First-principles data

According to PBE, Ti3NbC4 [Pm-3m] (remark: doubtful: it includes the strain energy of another functional's geometry) has an energy of mixing ΔE_mix (reference states: TiC and NbC, both in space group Fm-3m) of -30.79 meV/atom.